{"formula": "clean Ru(0001)", "case": "reaction HfCp(NMe2)3 → C11H22HfN3* + H* (by C-H scission; HfCp(NMe2)3 = (cyclopentadienyl)tris(dimethylamido)hafnium) at a full inhibitor layer of methanethiol (bound by MeSH → CH3S* + ½ H2; 6.3 per nm²), 1.57 nm² slab cell, gas phase at 10 Pa", "xc": "transition-state theory on r2SCAN+rVV10", "remark": "not checked against measurements; a product has no bond to the surface, and might desorb; an unconfirmed saddle; assumes that the H is carried off; the inhibitors move aside, over an unknown barrier; with estimated vibrations", "log10 of the site-normalised net rate (s⁻¹) at 150 °C, parallel reactions not considered": -17.3, "log10 of the site-normalised net rate (s⁻¹) at 250 °C, parallel reactions not considered": -15.3, "log10 of the site-normalised net rate (s⁻¹) at 350 °C, parallel reactions not considered": -14.0}
{"formula": "the gas-phase dissociation ZnCl(NMe2)⁺ → Zn(NMe2)⁺ + Cl", "xc": "ωB97M-V//ωB97X-D3(BJ)", "remark": "not checked against measurements", "dissociation energy D_0 [eV]": 3.99}
{"formula": "rutile-based superlattice of TiO2 and HfO2 layered parallel to the (100) plane", "case": "cation planes per layer: 2/2, stress: zero, SG Pc, axes: ideal rutile", "xc": "r2SCAN+rVV10", "remark": "not checked against measurements", "length of lattice vector a [Å]": 4.698, "lattice parameter b [Å]": 4.692, "length of lattice vector c [Å]": 3.124, "V per formula unit [Å³]": 34.44, "maximum deviation of the cell angles from 90° [degrees]": 0.1}
{"formula": "CCHCHC(C)CC adsorbed on Ir(211)", "xc": "rev-vdW-DF2", "nearest surface Ir distance from adsorbate C [Å]": 1.89, "d_max(C-C) within the adsorbate [Å]": 1.44, "C–H bond length in the adsorbate [Å]": 1.09}
{"formula": "individual Fe atom on a free-standing 1H-MoS2 membrane with a single-atom Mo vacancy", "xc": "r2SCAN+rVV10", "remark": "this method missed its lab check", "depth of the deepest binding site below the free-atom energy (positive if bound) [eV]": 8.89, "adsorption energy at the most stable site relative to bulk Fe, negative if more stable than the bulk [eV]": -4.01, "energy of the most strongly bound site measured from the adatom state on the pristine sheet [eV]": -6.82}
{"formula": "gas-phase reaction [AlH2(OiPr)]2 → 2 AlH2(OiPr)", "xc": "ωB97M-V//PBE0-D3(BJ)", "remark": "not checked against measurements", "Δ_dissH(298 K) [kJ mol⁻¹]": 253.8, "Gibbs energy change on reaction at 298 K and 1 bar [kJ mol⁻¹]": 190, "Gibbs energy change on reaction at 500 K and 1 bar [kJ mol⁻¹]": 146, "Gibbs energy change on reaction at 700 K and 1 bar [kJ mol⁻¹]": 102}
{"formula": "α-cristobalite SiO2(101) with 4.9 single silanols per nm²", "case": "etch step (*O)SiF3 + NH3(g) → *OH + SiF3(NH2)(g) (NH3 breaking the last Si-O back bond; once the site has reacted with 2 HF), 1.63 nm² cell", "xc": "transition-state theory on RPBE//r2SCAN+rVV10", "remark": "r2SCAN+rVV10 missed its lab check on barriers; a higher saddle may lie on the way; a lower path may exist", "log10 of the reaction rate per free site in s⁻¹ from the gas phase at 1 Torr and 25 °C": -16.3, "log10 of the reaction rate per free site in s⁻¹ from the gas phase at 1 Torr and 250 °C": -8.7, "log10 of the reaction rate per free site in s⁻¹ from the gas phase at 1 Torr and 600 °C": -4.5, "log₁₀ of the surface reaction rate constant k (s⁻¹) from the adsorbed state at 25 °C": -7.7, "log₁₀ of the surface reaction rate constant k (s⁻¹) from the adsorbed state at 250 °C": 1.3}
{"formula": "(001)Si/SiO2 structure (model no. 3)", "case": "model's 2 Si atoms bonded to three O and one Si in the Si in a stack", "xc": "PBEsol on HSE06 geometries", "remark": "atoms' shifts narrowly missed their lab check; one small model of the interface; the frozen core made Si's shifts 12% too large in test molecules", "mean initial-state Si 2p binding energy shift relative to the average in the Si interior [eV]": 1.25, "min. initial-state Si 2p CLS (vs. Si interior average) [eV]": 0.84, "max initial-state ΔE_B(Si 2p) relative to the mean E_B inside the Si [eV]": 1.66}
{"formula": "monoclinic Ga2O3", "case": "argon interstitial, under the most favourable growth conditions for the dopant, Δμ_Ar = 0 eV relative to the elemental phase", "xc": "r2SCAN with HSE06 band edges", "remark": "a lower state may be missing; the guest may have taken a host atom's site; not checked against measurements", "defect formation energy at the valence band maximum (q = +2) [eV]": 2.58}
{"formula": "(-111)-oriented monoclinic HfO2 after surface hydroxylation (2.3 × 10¹⁴ terminal and 2.3 × 10¹⁴ bridging OH groups/cm²)", "case": "surface Hf atom (bonded to 6 O, and to O of the adsorbate; 1.5 Å below the adsorbate-free surface's top heavy atom) beside intact adsorbed Hf(MeCp)2Me(OMe), adsorbate coverage of 0.76 per nm²", "xc": "r2SCAN on r2SCAN+rVV10 geometries", "Bader charge on Hf in the ground state [e]": 2.68, "Bader charge on Hf in the core-hole state, including the charge of the hole [e]": 2.81}
{"formula": "free-standing (001) slab of monoclinic (P21/c) Hf0.5Zr0.5O2 with 6 cation layers", "case": "Hf and Zr on alternate atomic planes, top and bottom surfaces each with 2 × (2 F in place of one O) per 27 Å² cell", "xc": "one-shot HSE06 on r2SCAN+rVV10 orbitals and geometries", "remark": "not checked against measurements; the k-mesh can miss a band edge", "E_ea relative to the bulk conduction-band edge (mean of both sides) [eV]": 4.65}
{"formula": "oxygen interstitial in melt-quenched amorphous InGaZnO4 (270 K/ps)", "case": "per-site values, averaged", "xc": "r2SCAN", "remark": "a learned potential made the glass; not checked against measurements, and a related check on crystals missed", "E(0/−2) - E_VBM [eV]": 0.47}
{"formula": "S on Mo's site in free-standing monolayer MoS2 (2H) under 2% biaxial compression", "xc": "HSE06", "remark": "such sites, shapes and spins missed their lab check", "μ_spin, net, at charge +1 [μ_B]": 1, "μ_spin, net, at charge -1 [μ_B]": 1, "μ_spin, net, at charge -2 [μ_B]": 0.0}
{"formula": "Lu-doped wurtzite GaN with Lu on 16.7% of cation sites", "case": "0 GPa, one Ga40Lu8N48 quasirandom supercell, spatially uniform +P to −P switching through P6_3/mmc", "xc": "r2SCAN", "remark": "not checked against measurements", "energy barrier to polarisation reversal, ΔE_b [meV per formula unit]": 360.3, "ΔE between final and initial polarization states, E_final − E_initial, with dopants kept on their original sites [meV per formula unit]": 1.5, "half the switched polarization along c [μC cm⁻²]": 122.7}
{"formula": "Si(100)-(2×1), with one H on each dimer atom", "case": "dicarbonyl(cyclopentadienyl)(ethyl)ruthenium adsorbed, 1.18 nm² cell", "xc": "HSE06-D3(BJ)//r2SCAN+rVV10", "remark": "not checked against measurements", "molecular E_ads, negative for exothermic adsorption [eV]": -0.63}
{"formula": "cleavage by aqueous OH⁻ of the Si–N bond in the hydrogen-rich nitride or polysilazane cluster model SiH(NH2)2-NHSiH3", "case": "associative pathway, 3 additional explicit waters, etchant concentration 1 mol/L", "xc": "PBE0-D3(BJ)/SMD//B3LYP-D4", "remark": "this method missed its lab check; the change with temperature is unreliable; ωB97M-V's Si-N barriers are far below those from measured etch rates", "log10 of the reaction rate per bond in 1/s from the Eyring equation at 80 °C with 1 M etchant": 3.0}